{"compound": "CsK4AuBi2", "space_group": "P63/mmc", "method": "r2SCAN+rVV10", "electron occupation of the 6s subshell per bismuth atom": 1.8, "occupied Bi 6s band center relative to the valence band maximum [eV]": -9.63, "electron occupation of the 6p subshell per bismuth atom": 4.5, "occupied Bi 6p band center relative to the valence band maximum [eV]": -0.75}
{"compound": "PdCu₄Al₅", "space_group": "P4/mmm", "method": "DFT (r2SCAN)", "real part of the dielectric function at 633 nm": -13, "ε″(633 nm)": 29}
{"compound": "Sc₆Ni₂In", "space_group": "Immm", "method": "DFT (r2SCAN)", "minimum Ni–Ni interatomic distance [Å]": 2.39, "shortest Sc–Ni bond length [Å]": 2.52, "shortest Sc–In bond length [Å]": 2.89}
{"compound": "PtF₃", "space_group": "R3̄", "method": "DFT (r2SCAN)", "ΔEf [eV/atom]": -1.3}